| formula | symmetry | functional | remark | formation energy [eV per atom] |
|---|---|---|---|---|
| O3-type sodium cobalt oxide | - | r2SCAN | doubtful: it includes the strain energy of another functional's geometry | -1.6 |
| Co1 Ni3 Sn4 | R3, rhombohedral | PET-OMat-S (machine-learned potential) | - | 0.0 |
| Al1 As3 Ga1 In1 | Imm2, orthorhombic | optB88-vdW | doubtful: it includes the strain energy of another functional's geometry | -0.4 |
| Ca1 S2 Sn1 | R-3m, rhombohedral | PBE | - | -1.3 |